{"compound": "amorphous In-Ga-Zn oxide (In:Ga:Zn = 3:1:2)", "system": "In atom (bonded to 5 O; 3.59 Å from the defect) at interstitial H (charge -1; as H on metal; nearest metals In at 1.8 Å, Zn at 2.0 Å, Ga at 2.7 Å, In at 2.8 Å and Zn at 2.9 Å)", "method": "DFT (r2SCAN)", "remark": "not checked against measurements; a learned potential made the glass; usually not the lowest form at this charge; includes a lasting rearrangement of the glass; without the cell's charged background, about 0.2 eV higher per unit of positive charge; with the core hole its sign may differ", "initial-state In 1s core-level binding energy shift relative to the In average in the defect-free film [eV]": -0.17, "initial-state contribution to the In 1s binding energy shift, referenced to the same atom with no defect present [eV]": -0.02}